Calculated properties

r2SCAN+rVV10 predicts that the (0 1 0) face of TiSi (titanium silicide) (Cmmm) (film thickness 4.1 Å) has a computed band gap Eg of 0.00 eV. Experiment gives bulk TiSi (Pnma) a band gap of 0 eV (metallic, no gap).

r2SCAN gives an intermetallic Ni3Sn(0001) slab (P6_3/mmc) (film thickness 4.2 Å) a near-Fermi-level density of states (DOS, window half-width ≈ 0.2 eV) of 1.378 states/eV per atom.